Simulation summary

Compound  Symmetry  System  Functional  Remark  Calculated band gap [eV]  lab value
RuB  P-6m2  at 1.5 GPa  HSE06 hybrid DFT  -  0.00  -
V$_{2}$MoIr$_{9}$  P4/mmm, #123  -  PBEsol+DMFT  -  0.00  -
ScBN2  Pmma  -  r2SCAN+rVV10  -  0.62  -
ScNi$_{3}$Ga$_{2}$  P6$_{3}$/mmc, #194  -2% uniaxial strain along [0001]  HISS+SOC  -  0.00  -
CdAl$_{2}$Te$_{4}$  P$\bar{4}$2m, #111  -  SCAN0  -  3.11  -
Al2Te5  C2/m  -  HSE06 hybrid DFT  -  0.00  -
Zn4Cu3  I4/mmm  +3% uniaxial strain along [110]  HSE06 hybrid DFT  -  0.00  -
TaZrTi$_{2}$O$_{8}$  P422, #89  -  LAK  -  0.00  -
ScZn$_{3}$AlO$_{6}$  R3m, #160  at 4.5 GPa  r2SCAN meta-GGA  -  2.66  -
NaLaIn2I6  R3  -  HSE06 hybrid DFT  -  3.43  -
Zr2Ta3NbN2  P4mm  +1.6% biaxial strain in the (001) plane  N12  -  0.00  -
Ga2Bi2S5  P-3m1  on the lattice of Ga2Bi2Se5  rev-vdW-DF2  -  0.00  -
SnZr$_{2}$Se$_{3}$Te$_{3}$  P3m1, #156  -  DFT-LDA  -  0.00  -
Cs$_{4}$MgAs$_{2}$  R$\bar{3}$m, #166  -  r2SCAN meta-GGA  -  0.72  -
Nb$_{6}$Re$_{7}$  R$\bar{3}$m, #166  -  AM05  -  0.00  -
KTlI2  R-3m  -  vdW-DF-cx  -  3.07  -
NiAs-type PtSb  P6$_{3}$/mmc, #194  -  HSE06 hybrid DFT  -  0.00  band gap = 0 eV (B8_1, a metal, no gap)
CdZrN$_{2}$  I4$_{1}$/amd, #141  -  AM05  -  0.57  -
Ba4SbAsBr2  I-4m2  on the lattice of Sr4SbAsBr2  AM05  doubtful: the gap is so narrow that the bands may be crossed or inverted  0.09  -
C$_{8}$H$_{8}$BrNO$_{2}$  P2$_{1}$, #4  +2.25% shear strain between [100] and [010]  rVV10  doubtful: the cell isn't fully relaxed  2.28  -
Cs2ZnSi  Cmcm  -  HSEsol+SOC  -  0.92  -
K2ZrTaN6  P4/mmm  P4/mmm order with 67% unlike pairs  HSEsol  -  0.00  -
Fe$_{2}$CoMn$_{3}$  P2/m, #10  at 4 GPa  HSE12s  -  0.00  -
Li$_{2}$HCl  R$\bar{3}$m, #166  +1% biaxial strain in the (0001) plane  HSE06@PBE  -  5.07  -
Ba$_{2}$ScBiO$_{6}$  R$\bar{3}$, #148  -  HSEsol  -  3.57  -
Pd$_{4}$Ag$_{2}$Hg  Immm, #71  -  HSE06 hybrid DFT  -  0.00  -
WRu3O8  C2/m  at 5 GPa  r2SCAN meta-GGA  -  0.00  -
copper zinc germanium sulfide  Ama2  -  r2SCAN0  -  2.44  Cu2ZnGeS4 (wurtz-stannite, Pmn21): band gap = 2.25 eV (direct)
KBaI$_{2}$Br  Pmmm, #47  at 1.5 GPa, started as Pmmm  HSE06 hybrid DFT  -  3.53  -
Cs$_{2}$SiF$_{6}$  Fm$\bar{3}$m, #225  +1% biaxial strain in the (111) plane  sX-LDA  -  9.25  -
kesterite-type Cu$_{2}$ZnGeTe$_{4}$  -  -  HSE06 hybrid DFT  -  0.56  -
Cd$_{7}$STe$_{6}$  R3m, #160  -0.5% biaxial strain in the (0001) plane  HSE06 hybrid DFT  -  1.20  -